Computed values

Task: estimate the ωB97M-V//ωB97X-D3(BJ) result for the gas-phase dissociative electron attachment e⁻ + Al(O2CH) → Al⁻ + O2CH (remark: not checked against measurements).
Answer: thermochemical threshold energy at 0 K 5.20 eV

Q: What does r²SCAN+rVV10 give for (ethylcyclopentadienyl)(pyrrolyl)ruthenium adsorbed on a full inhibitor layer of acetic acid (bound by AcOH + OH* → C2H3O2* + H2O; 3.4 per nm²), less one molecule per cell, on amorphous SiO2 surface bearing 4.1 OH groups per nm² (slab cell with a surface area of 1.45 nm²) (remark: not checked against measurements; one patch of a glass that a learned potential made; the slab has a lower form)?
A: The molecular adsorption energy (negative if bound) is -1.02 eV.

Task: estimate the HISS + transition-state theory with a kT/h prefactor result for threefold-coordinated Si atom bonded to two Si and one O, close to the SiO2/Si(001) interface (1.2 Å into the Si from interface 1, total charge 0, reaction: Si-H + HF → Si-F + H2) (remark: one path at one site in one model; not checked against measurements).
Answer: log10 of the zero-point-corrected reverse rate per second (at 125 °C) -19.0 and log10 of the zero-point-corrected reverse rate per second (at 400 °C) -5.7

Q: What does RPBE at r²SCAN's lattice give for a Si-on-C antisite defect neighboring Cl at the C position (SiC–ClC) in 4H-SiC in P6_3mc (4H polytype, charge +1, Cs symmetry, local vibrational mode: the highest of 3, in a phonon gap) (remark: its lab check passed, but had no case like this; the structure may be metastable in r2SCAN)?
A: The harmonic wavenumber is 682 cm-1.

Q: What does ωB97M-V//ωB97X-D3(BJ) give for gaseous InEt2⁺ (cation of: diethylindium)?
A: The ground-state spin multiplicity is 1.

Q: What does transition-state theory on r²SCAN+rVV10 give for HfCl4 adsorbed on a full inhibitor layer of trimethoxy(propyl)silane (bound by Si(nPr)(OMe)3 → SiC6H15O3* + ½ H2; 1.9 per nm²), less one molecule per cell, on bare Ru(0001) surface (slab cell with a surface area of 1.57 nm²) (remark: not checked against measurements; with estimated vibrations)?
A: The Arrhenius activation energy of molecular desorption (250 °C) is 3.24 eV, the log10 of the prefactor of molecular desorption in s⁻¹ (250 °C) is 17.6, the log10 of the rate constant of molecular desorption in s⁻¹ (150 °C) is -21.0, the log10 of the rate constant of molecular desorption in s⁻¹ (250 °C) is -13.6 and the log10 of the rate constant of molecular desorption in s⁻¹ (350 °C) is -8.6.

Task: estimate the transition-state theory on ωB97M(2)//PBE0-D3(BJ) result for the gas-phase reaction CoCp(chd) + NH3 → Co(NH2)(chd) + CpH (chd: 1,3-cyclohexadiene) (remark: not checked against measurements; the saddle lies below the separated products; far from the other functionals; a ground state's spin is unsure; the products need a change of spin; the barrier from the reactants' complex may be much higher).
Answer: log10 of the rate per molecule in s⁻¹ under 100 Pa of the co-reactant (200 °C) -30.4, log10 of the rate per molecule in s⁻¹ under 100 Pa of the co-reactant (300 °C) -23.4 and log10 of the rate per molecule in s⁻¹ under 100 Pa of the co-reactant (400 °C) -19.2

Task: estimate the rev-vdW-DF2//r²SCAN+rVV10 result for the reaction [C4H9O3P]H* + MoCl5 → [C4H9O3P]MoCl4* + HCl at a full inhibitor layer of butylphosphonic acid (bound by BuPO3H2 + OH* → PC4H10O3* + H2O; 5.4 per nm²), less one molecule per cell, on amorphous Al2O3 with 7.2 OH per nm² (1.11 nm² cell) (remark: not checked against measurements; from a constrained structure, not a true saddle; one patch of a glass that a learned potential made; the reference layer relaxed to a lower form; the slab has a lower form; the true top may be higher).
Answer: transition-state energy (relative to the separated reactants) -0.59 eV and activation barrier (from the adsorbed state) 0.62 eV

Q: What does r²SCAN+rVV10 give for manganese-doped ZrO2 in the polar Pca2_1 phase, Mn on 3.12% of cation sites with compensating V_O on 1.56% of O sites (0 GPa, Zr31MnO63 quasirandom supercell, single configuration)?
A: The mean Born effective charge of Mn is 2.47 e, the mean Born effective charge of Zr is 5.35 e and the mean Born effective charge of O is -2.67 e.

Task: estimate the transition-state theory with Eckart tunneling on ωB97M-V//ωB97X-D3(BJ) result for the gas-phase reaction MoOCl4 + Si(OH)(CH3)(OSiH3)2 → MoO(OSi(CH3)(OSiH3)2)Cl3 + HCl (second reactant: a molecular model of a silanol beside a methyl; surface modeled: a low-k organosilicate) (remark: not checked against measurements).
Answer: log10 of the rate constant in cm³ molecule⁻¹ s⁻¹ (100 °C, high-pressure limit) -16.8, log10 of the rate constant in cm³ molecule⁻¹ s⁻¹ (200 °C, high-pressure limit) -16.8, log10 of the rate constant in cm³ molecule⁻¹ s⁻¹ (300 °C, high-pressure limit) -16.8 and log10 of the rate constant in cm³ molecule⁻¹ s⁻¹ (400 °C, high-pressure limit) -16.7

Task: estimate the r²SCAN+rVV10 result for an MFM capacitor at V = 0 (film: Pca21 Hf0.5Zr0.5O2 (001), both electrodes: Mo (110)) (8 cation planes thick, ordered alloy, bcc Mo strained to fit the film, single domain, polarization counted from cubic fluorite, with Si in place of all the outermost cations at its top interface, polarized away from the top interface, planes counted from the interface that the polarization points away from) (remark: not checked against measurements).
Answer: density of states at the Fermi level in cation plane 1 0.012 per eV per cation, density of states at the Fermi level in cation plane 2 0.0034 per eV per cation, density of states at the Fermi level in cation plane 3 0.00030 per eV per cation, density of states at the Fermi level in cation plane 4 1.8e-05 per eV per cation, density of states at the Fermi level in cation plane 5 4.5e-05 per eV per cation and density of states at the Fermi level in cation plane 6 0.00059 per eV per cation

Task: estimate the HSE06 + Boltzmann transport with a constant mean free path result for hexagonal LaMg2Cu9 in P6_3/mmc (at the r2SCAN equilibrium geometry) (remark: the same calculation in r2SCAN missed its lab check).
Answer: ordinary weak-field Hall coefficient at 295 K (negative if electron-like) (field along a) 5.39 ×10⁻¹⁰ m³/C, ordinary weak-field Hall coefficient at 295 K (negative if electron-like) (field along c) -6.45 ×10⁻¹⁰ m³/C and ordinary weak-field Hall coefficient at 295 K (negative if electron-like) (averaged over directions) 1.44 ×10⁻¹⁰ m³/C